{"compound": "ordered GaSe0.25S0.75", "space_group": "Cm, monoclinic", "method": "HSE06+D3(BJ)", "ΔEf [eV/atom]": -0.79}
{"compound": "MgZnO2", "space_group": "P4/mmm", "system": "-0.5% uniaxial strain along [110]", "method": "SCAN+rVV10", "volume [A^3/atom]": 9.4}